[rev-vdW-DF2//r²SCAN+rVV10] LaCl3(10-10) slab, reaction La* + Cl* + NH3(g) → La(NH2)* + HCl(g) at a top La atom (originally bonded to 8 Cl), cell area 1.96 nm² (remark: not checked against measurements): reaction energy ΔE for taking up the ligand = 1.19 eV
[rev-vdW-DF2//r²SCAN+rVV10] non-crystalline ZrF4, reaction Zr* + pyridine(g) → Zr(py)* (py = pyridine) at a top Zr atom (originally bonded to 6 F), cell area 1.39 nm² (remark: not checked against measurements; one site of one small amorphous model): reaction energy ΔE for taking up the ligand = -1.39 eV
[ωB97M-V//r²SCAN+rVV10] SnF4(001) slab, reaction Sn* + CO(g) → Sn(CO)* at a top Sn atom (originally bonded to 6 F), cell area 1.65 nm² (remark: not checked against measurements; a state may be metastable): reaction energy ΔE for taking up the ligand = 0.34 eV
[r²SCAN+rVV10] α-AlF3(01-12), five-coordinated site, reaction Al* + F* + H2O(g) → Al(OH)* + HF(g) at a top Al atom (originally bonded to 5 F), cell area 1.92 nm² (remark: not checked against measurements): reaction energy ΔE for taking up the ligand = 0.09 eV
[ωB97M-V//r²SCAN+rVV10] surface-chlorinated monoclinic HfO2(-111) (Cl coverage: 9.2 atoms/nm²), reaction Hf(OH)* + Cl* + H2O(g) → Hf(OH)2* + HCl(g) at a top Hf atom (originally bonded to 4 O and 3 Cl), cell area 1.31 nm² (remark: not checked against measurements; a state may be metastable; includes the strain of a crowded layer; may include a rearrangement of the surface): reaction energy ΔE for taking up the ligand = -0.17 eV
[rev-vdW-DF2//r²SCAN+rVV10] amorphous SiO2 with 1.4 free OH groups per square nanometre, reaction Si(OCH3)3* + CH3OH(g) → Si(OCH3)4* + H* (on O) at a top Si atom (originally bonded to 4 O), cell area 1.45 nm² (remark: not checked against measurements; a state may be metastable; another Si also takes a fifth neighbour, which the equation doesn't show; one patch of a glass that a learned potential made; the site is in a strained three-membered ring; the surface is metastable, as it has a lower form): reaction energy ΔE for taking up the ligand = -0.38 eV
[r²SCAN+rVV10] bare monoclinic ZrO2(-111), reaction Zr(CH3COO)3* + CH3COOH(g) → Zr(CH3COO)4* + H* (on O) at a top Zr atom (originally bonded to 6 O), 1.33 nm² cell (remark: not checked against measurements; a state may be metastable): reaction energy ΔE for taking up the ligand = -0.52 eV
[ωB97M-V//r²SCAN+rVV10] bare h-La2O3(0001) slab, reaction La* + Hacnac(g) → La(acnac)* + H* (on O) (acnac = 4-iminopent-2-en-2-olate) at a top La atom (originally bonded to 6 O), cell area 1.20 nm² (remark: not checked against measurements): reaction energy ΔE for taking up the ligand = -1.60 eV
[HSE06-D3(BJ)//r²SCAN+rVV10] AgCl(100), reaction Ag* + Cl* + HBr(g) → AgBr* + HCl(g) at a top Ag atom (originally bonded to 4 Cl), 1.81 nm² cell (remark: not checked against measurements; the whole slab distorted, so it may not be the real surface): reaction energy ΔE for taking up the ligand = -0.35 eV
[r²SCAN+rVV10] fluorinated (110) surface of rutile SnO2 bearing 9.3 F atoms per nm², reaction Sn* + NH3(g) → Sn(NH3)* at a top Sn atom (originally bonded to 5 O and 1 F), cell area 1.29 nm² (remark: not checked against measurements; a state may be metastable; sensitive to the slab's thickness): reaction energy ΔE for taking up the ligand = -1.06 eV
[ωB97M-V//r²SCAN+rVV10] InF3(01-12), reaction In(SCH3)* + F* + CH3SH(g) → In(SCH3)2* + HF(g) at a top In atom (originally bonded to 6 F), 1.17 nm² cell (remark: not checked against measurements): reaction energy ΔE for taking up the ligand = 0.07 eV
[HSE06-D3(BJ)//r²SCAN+rVV10] ZrF4 (β polymorph), (-111) surface, reaction Zr(Me2amd)2* + F* + H(Me2amd)(g) → Zr(Me2amd)3* + HF(g) (Me2amd = N,N'-dimethylacetamidinate) at a top Zr atom (originally bonded to 6 F), cell area 1.80 nm² (remark: not checked against measurements): reaction energy ΔE for taking up the ligand = 0.01 eV
[RPBE//r²SCAN+rVV10] fluorinated alpha-Al2O3(0001), 15.3 F/nm², reaction Al(CH3COO)2* + F* + CH3COOH(g) → Al(CH3COO)3* + HF(g) at a top Al atom (originally bonded to 3 O and 3 F), cell area 1.37 nm² (remark: not checked against measurements): reaction energy ΔE for taking up the ligand = 0.64 eV
[HSE06-D3(BJ)//r²SCAN+rVV10] SrF2(111) slab, reaction Sr* + F* + CH3COOH(g) → Sr(CH3COO)* + HF(g) at a top Sr atom (originally bonded to 7 F), cell area 1.29 nm² (remark: not checked against measurements): reaction energy ΔE for taking up the ligand = 0.09 eV
[HSE06-D3(BJ)//r²SCAN+rVV10] YF3(010) plus one YF3 unit, reaction YCl2* + F* + HCl(g) → YCl3* + HF(g) at the added Y atom (originally bonded to 6 F), cell area 1.66 nm² (remark: not checked against measurements; a state may be metastable): reaction energy ΔE for taking up the ligand = 0.15 eV
[rev-vdW-DF2//r²SCAN+rVV10] α-PdCl2(110), reaction Pd(acac)* + Cl* + Hacac(g) → Pd(acac)2* + HCl(g) at a top Pd atom (originally bonded to 4 Cl), 1.55 nm² cell (remark: not checked against measurements; a state may be metastable): reaction energy ΔE for taking up the ligand = 0.25 eV